PBEsol on rescaled r²SCAN geometries run on Mo (molybdenum) in Im-3m, No. 229, O_i–S_Mo defect pair, supercell with 108 lattice sites (remark: not checked against measurements; the interaction reaches far, so further shells and periodic images may matter) finished: binding energy (of the most stable configuration found, positive if they attract) = 1.684 eV